First-principles data

ordered Hf₀.₅Zr₀.₅MoN₂ (Pmm2) (Pmm2 order with 46% unlike pairs) was studied in PBE, where its N(E) within ~0.4 eV of EF equals 0.527 states/eV per atom. Within PBE, WMnFe₄ (P6₃mc) is found to have a N(E) within ~0.4 eV of EF of 1.291 states/eV per atom, a spin polarization ratio near the Fermi energy of -4.64 % and a maximum local spin moment of 2.704 Bohr magnetons.